Computed values

Calculations on a Ga atom (with a share of the trapped electrons; neighbours O at 1.85, 1.86 and 1.93 Å; nearest metal Zn at 2.50 Å; 2.21 Å from the defect) at interstitial H (charge -1; as a hydroxyl; nearest metals Ga at 2.2 Å, Zn at 2.3 Å, Ga at 2.7 Å, Ga at 2.7 Å and In at 3.0 Å) in InGaZnO₄ in the amorphous phase with DFT (r2SCAN) (remark: a learned potential made the glass; metals trap two of the electrons, and in HSE06 such forms are almost never as stable as charge +1) yield a gain of s electrons in the atom's sphere (relative to the same atom without the defect) of 0.12.
With rev-vdW-DF2//r2SCAN+rVV10, we obtain for the reaction O-H* + HfCl4 → O-HfCl3* + HCl at a full inhibitor layer of (dimethylamino)trimethylsilane (bound by SiMe3(NMe2) + H* → SiC3H9* + C2H7N; 0.7 per nm²) on methylated amorphous SiO2 (a model of SiOCH), with 2.8 Si-CH3 and 1.4 OH per nm² (1.45 nm² cell) (remark: not checked against measurements; one patch of a glass that a learned potential made; the slab may have a lower form) a transition-state energy (relative to the separated reactants) of 0.31 eV, an activation barrier (from the adsorbed state) of 0.71 eV, a shift of the transition-state energy by the inhibitor (inhibited less uninhibited surface, each at its best site) of 0.52 eV, a reaction energy (from the separated reactants to the adsorbed products) of 0.04 eV and a reaction energy (from the separated reactants to the separated products) of 0.36 eV.